Calculated properties

- unmodified AlN (10-10) surface, ordered monolayer of the thiol C11H22S (R-SH → RS* + H*, R = undec-10-enyl, H* on a surface anion), molecular coverage 4.32 nm⁻², 2 per periodic cell: BEEF-vdW on rev-vdW-DF2 geometries (remark: not checked against measurements) reaction energy per molecule (from the uncoated surface and the gas, negative if favourable) -3.38 eV
- unmodified NiAl (110) surface, ordered monolayer of the thiol C10H5F17S (R-SH → RS* + ½ H2, R = 1H,1H,2H,2H-perfluorodecyl), molecular coverage 3.46 nm⁻², 2 per periodic cell: optB88-vdW on rev-vdW-DF2 geometries (remark: not checked against measurements) reaction energy per molecule (from the uncoated surface and the gas, negative if favourable) -2.19 eV
- bare Pt(111) surface, ordered monolayer of the alkyne C6H10 (R-C≡CH → RCC* + ½ H2, R = butyl), molecular coverage 4.28 nm⁻², 2 per periodic cell: optB88-vdW on rev-vdW-DF2 geometries (remark: not checked against measurements; includes a rearrangement of the surface) reaction energy per molecule (from the uncoated surface and the gas, negative if favourable) -1.50 eV
- bare Al(111) surface, ordered monolayer of the phosphonic acid C6H6F9O3P (R-PO(OH)2 → RPO3H* + ½ H2, R = 1H,1H,2H,2H-perfluorohexyl), molecular coverage 2.9 nm⁻², 1 per periodic cell: r2SCAN+rVV10 on rev-vdW-DF2 geometries (remark: not checked against measurements; a thicker slab binds a little more weakly) reaction energy per molecule (from the uncoated surface and the gas, negative if favourable) -2.86 eV
- bare tetragonal SrTiO3(001), TiO2-ended, ordered monolayer of the alcohol C8H18O (R-OH → RO* + H*, R = octyl, H* on a surface anion), molecular coverage 3.3 nm⁻², 1 per periodic cell: optB88-vdW on rev-vdW-DF2 geometries (remark: not checked against measurements) reaction energy per molecule (from the uncoated surface and the gas, negative if favourable) -2.35 eV
- bare Ta(110) surface, ordered monolayer of the alkyne C8H6 (R-C≡CH → RCC* + ½ H2, R = phenyl), molecular coverage 4.35 nm⁻², 2 per periodic cell: optB88-vdW on rev-vdW-DF2 geometries (remark: not checked against measurements) reaction energy per molecule (from the uncoated surface and the gas, negative if favourable) -4.20 eV
- clean (001) surface of monoclinic WO<sub>3</sub>, ordered monolayer of the carboxylic acid C7H5F9O2 (R-COOH → RCOO* + H*, R = 1H,1H,2H,2H-perfluorohexyl, H* on a surface anion), molecular coverage 1.84 nm⁻², 1 per periodic cell: BEEF-vdW on rev-vdW-DF2 geometries (remark: not checked against measurements; protons moved, so the layer isn't quite the equation's product) reaction energy per molecule (from the uncoated surface and the gas, negative if favourable) -1.29 eV
- bare wurtzite ZnO(10-10), ordered monolayer of C6H6O (R-OH → RO* + H*, R = phenyl, H* on a surface anion), molecular coverage 2.39 nm⁻², 2 per periodic cell: optB88-vdW on rev-vdW-DF2 geometries (remark: not checked against measurements) reaction energy per molecule (from the uncoated surface and the gas, negative if favourable) -2.29 eV
- bare rutile GeO2(110), ordered monolayer of the thiol C18H38S (R-SH → RS* + H*, R = octadecyl, H* on a surface anion), 2.8 molecules per nm², 1 per cell: rev-vdW-DF2 (remark: not checked against measurements; sensitive to the slab's thickness) reaction energy per molecule (from the uncoated surface and the gas, negative if favourable) -2.91 eV, reaction energy per area (from the uncoated surface and the gas, negative if favourable) -8.2 eV/nm²
- clean alpha-Al<sub>2</sub>O<sub>3</sub> (1-102), ordered monolayer of C6H6O (R-OH → RO* + H*, R = phenyl, H* on a surface anion), molecular coverage 4.11 nm⁻², 2 per periodic cell: rev-vdW-DF2 (remark: not checked against measurements) reaction energy per molecule (from the uncoated surface and the gas, negative if favourable) -2.10 eV, reaction energy per area (from the uncoated surface and the gas, negative if favourable) -8.6 eV/nm²
- bare Co(0001) surface, ordered monolayer of the carboxylic acid C7HF5O2 (R-COOH → RCOO* + ½ H2, R = pentafluorophenyl), molecular coverage 2.72 nm⁻², 1 per periodic cell: r2SCAN+rVV10 on rev-vdW-DF2 geometries (remark: not checked against measurements) reaction energy per molecule (from the uncoated surface and the gas, negative if favourable) -1.39 eV, work function of the uncoated surface 5.10 eV
- bare RuAl(110), ordered monolayer of the amine C8H19N (R-NH2 → RNH2*, R = octyl), 5.32 molecules per nm², 2 per cell: rev-vdW-DF2 (remark: not checked against measurements; r2SCAN+rVV10's magnetism here may be an artefact) reaction energy per molecule (from the uncoated surface and the gas, negative if favourable) -1.50 eV, reaction energy per area (from the uncoated surface and the gas, negative if favourable) -8.0 eV/nm², work function of the uncoated surface 4.95 eV
- bare Ru(0001), ordered monolayer of the thiol C6HF5S (R-SH → RS* + ½ H2, R = pentafluorophenyl), 2.65 molecules per nm², 1 per cell: BEEF-vdW on rev-vdW-DF2 geometries (remark: not checked against measurements; a ring has leant over, and binds through its carbons) reaction energy per molecule (from the uncoated surface and the gas, negative if favourable) -1.69 eV
- bare Au(111) surface, ordered monolayer of the alcohol C18H38O (R-OH → RO* + ½ H2, R = octadecyl), molecular coverage 3.92 nm⁻², 2 per periodic cell: rev-vdW-DF2 (remark: not checked against measurements; without the herringbone reconstruction) reaction energy per molecule (from the uncoated surface and the gas, negative if favourable) -0.62 eV, reaction energy per area (from the uncoated surface and the gas, negative if favourable) -2.4 eV/nm², work function of the uncoated surface 5.49 eV
- bare Cu(100) surface, ordered monolayer of the alcohol C4H10O (R-OH → RO* + ½ H2, R = butyl), molecular coverage 5.26 nm⁻², 2 per periodic cell: BEEF-vdW on rev-vdW-DF2 geometries (remark: not checked against measurements) reaction energy per molecule (from the uncoated surface and the gas, negative if favourable) -0.29 eV, work function of the uncoated surface 4.74 eV
- clean (001) surface of monoclinic ZrO<sub>2</sub>, ordered monolayer of the carboxylic acid C13H26O2 (R-COOH → RCOO* + H*, R = dodecyl, H* on a surface anion), molecular coverage 3.73 nm⁻², 1 per periodic cell: r2SCAN+rVV10 on rev-vdW-DF2 geometries (remark: not checked against measurements; the surface may rebuild to a lower form; includes a rearrangement of the surface) reaction energy per molecule (from the uncoated surface and the gas, negative if favourable) -3.44 eV
- bare β-Ga2O3(010), ordered monolayer of the phosphonic acid C12H27O3P (R-PO(OH)2 → RPO3H* + H*, R = dodecyl, H* on a surface anion), 1.46 molecules per nm², 1 per cell: BEEF-vdW on rev-vdW-DF2 geometries (remark: not checked against measurements; the uncoated surface has a lower, rebuilt form; protons moved, so the layer isn't quite the equation's product) reaction energy per molecule (from the uncoated surface and the gas, negative if favourable) -4.41 eV
- unmodified GaN (10-10) surface, ordered monolayer of the phosphonic acid C6H2F5O3P (R-PO(OH)2 → RPO3H* + H*, R = pentafluorophenyl, H* on a surface anion), molecular coverage 2.43 nm⁻², 2 per periodic cell: rev-vdW-DF2 (remark: not checked against measurements; protons moved, so the layer isn't quite the equation's product) reaction energy per molecule (from the uncoated surface and the gas, negative if favourable) -5.41 eV, reaction energy per area (from the uncoated surface and the gas, negative if favourable) -13.2 eV/nm²
- Ge(111) with every atop Ge site capped by one H atom, ordered monolayer of the alkene C8H8 (Ge-H* + R-CH=CH2 → Ge-CH2CH2R*, R = phenyl), molecular coverage 3.61 nm⁻², 2 per periodic cell: r2SCAN+rVV10 on rev-vdW-DF2 geometries (remark: not checked against measurements) reaction energy per molecule (from the uncoated surface and the gas, negative if favourable) -1.65 eV
- unmodified TiC (100) surface, ordered monolayer of the phosphonic acid C6H7O3P (R-PO(OH)2 → RPO3H* + ½ H2, R = phenyl), molecular coverage 3.06 nm⁻², 2 per periodic cell: optB88-vdW on rev-vdW-DF2 geometries (remark: not checked against measurements) reaction energy per molecule (from the uncoated surface and the gas, negative if favourable) -2.29 eV
- bare Ti(0001) surface, ordered monolayer of the phosphonic acid C8H19O3P (R-PO(OH)2 → RPO3H* + ½ H2, R = octyl), molecular coverage 3.37 nm⁻², 1 per periodic cell: optB88-vdW on rev-vdW-DF2 geometries (remark: not checked against measurements; r2SCAN+rVV10's magnetism here may be an artefact; a packing that reacted further is lower, so the layer may not last; without spin, though the layer may be magnetic) reaction energy per molecule (from the uncoated surface and the gas, negative if favourable) -4.85 eV
- bare Ni(111), ordered monolayer of the thiol C11H22S (R-SH → RS* + ½ H2, R = undec-10-enyl), 4.81 molecules per nm², 1 per cell: BEEF-vdW on rev-vdW-DF2 geometries (remark: not checked against measurements) reaction energy per molecule (from the uncoated surface and the gas, negative if favourable) -1.75 eV, work function of the uncoated surface 5.28 eV
- unmodified TiN (100) surface, ordered monolayer of the thiol C11H25NS (R-SH → RS* + ½ H2, R = 11-aminoundecyl), molecular coverage 3.2 nm⁻², 2 per periodic cell: rev-vdW-DF2 (remark: not checked against measurements) reaction energy per molecule (from the uncoated surface and the gas, negative if favourable) -2.13 eV, reaction energy per area (from the uncoated surface and the gas, negative if favourable) -6.8 eV/nm², work function of the uncoated surface 3.18 eV
- bare Rh(111) surface, ordered monolayer of the phosphonic acid C12H11O3P (R-PO(OH)2 → RPO3H* + ½ H2, R = biphenyl-4-yl), molecular coverage 4.02 nm⁻², 2 per periodic cell: r2SCAN+rVV10 on rev-vdW-DF2 geometries (remark: not checked against measurements) reaction energy per molecule (from the uncoated surface and the gas, negative if favourable) -2.58 eV, work function of the uncoated surface 5.24 eV
- uncoated rutile-phase TiO<sub>2</sub>(110), ordered monolayer of the carboxylic acid C12H25NO2 (R-COOH → RCOO* + H*, R = 11-aminoundecyl, H* on a surface anion), molecular coverage 2.61 nm⁻², 1 per periodic cell: BEEF-vdW on rev-vdW-DF2 geometries (remark: not checked against measurements; sensitive to the slab's thickness) reaction energy per molecule (from the uncoated surface and the gas, negative if favourable) -1.98 eV
- bare Nb(110) surface, ordered monolayer of the phosphonic acid C18H39O3P (R-PO(OH)2 → RPO3H* + ½ H2, R = octadecyl), molecular coverage 3.72 nm⁻², 2 per periodic cell: BEEF-vdW on rev-vdW-DF2 geometries (remark: not checked against measurements) reaction energy per molecule (from the uncoated surface and the gas, negative if favourable) -3.90 eV, work function of the uncoated surface 4.68 eV
- bare WC(0001), ending in W, ordered monolayer of the amine C4H11N (R-NH2 → RNH2*, R = butyl), molecular coverage 5.47 nm⁻², 2 per periodic cell: optB88-vdW on rev-vdW-DF2 geometries (remark: not checked against measurements) reaction energy per molecule (from the uncoated surface and the gas, negative if favourable) -1.41 eV
- bare W(110) surface, ordered monolayer of C6H6O (R-OH → RO* + ½ H2, R = phenyl), molecular coverage 4.72 nm⁻², 2 per periodic cell: rev-vdW-DF2 (remark: not checked against measurements; a ring has leant over, and binds through its carbons) reaction energy per molecule (from the uncoated surface and the gas, negative if favourable) -2.10 eV, reaction energy per area (from the uncoated surface and the gas, negative if favourable) -9.9 eV/nm²
- bare rutile SnO2(110), ordered monolayer of the thiol C6HF5S (R-SH → RS* + H*, R = pentafluorophenyl, H* on a surface anion), 3.11 molecules per nm², 2 per cell: optB88-vdW on rev-vdW-DF2 geometries (remark: not checked against measurements; sensitive to the slab's thickness) reaction energy per molecule (from the uncoated surface and the gas, negative if favourable) -2.22 eV